Computed values

crystal, symmetry, method, ω_p [eV], square root of the mean-square Fermi velocity [×10⁵ m/s], ρ_0 × λ [×10⁻¹⁶ Ω m²], lowest Drude plasma frequency [eV], "ω_p,max [eV]", resistivity scaling figure of merit ρλ for the best axis [×10⁻¹⁶ Ω m²]
CoZr₂PTe, P6₃/mmc, r²SCAN, 2.34, 3.44, 31.4, 0.65, 2.83, 21.5